formula  symmetry  case  method  result
SnIn  Pmmn, orthorhombic  -  hybrid DFT (HSE06)  density of states within about 0.2 eV of the Fermi level 0.412 states/eV per atom; mean Fermi velocity 12.14 10⁵ m/s
VHf₂S₆  R3̄, rhombohedral  free-standing 2D crystal, 2 layers thick  WC  density of states within about 0.2 eV of the Fermi level 0.505 states/eV per atom; spin polarisation near the Fermi level 99.15 %; largest spin moment on one atom 1.168 μB
Cu₃Ni₂Pt  Cm, monoclinic  -  BEEF-vdW  density of states within about 0.2 eV of the Fermi level 0.964 states/eV per atom
Cu₇Rh₃  C2/m, monoclinic  -  HISS  density of states within about 0.2 eV of the Fermi level 0.394 states/eV per atom
Sc3FeC4  Immm  (010) surface, 4.3 Å film  hybrid DFT (HSE06)  density of states within about 0.2 eV of the Fermi level 0.318 states/eV per atom; spin polarisation near the Fermi level 25.54 %; largest spin moment on one atom 1.969 μB
Ni₄Ru  Immm, orthorhombic  -  r2SCAN-L  density of states within about 0.2 eV of the Fermi level 1.568 states/eV per atom
CoYSi(100) surface  P4/nmm, tetragonal  9.8 Å thin film  DFT (PBEsol)  density of states within about 0.2 eV of the Fermi level 0.653 states/eV per atom
In₂Li₃(101̄1) surface  R3̄m, rhombohedral  7.8 Å thin film  AM05  density of states within about 0.2 eV of the Fermi level 0.422 states/eV per atom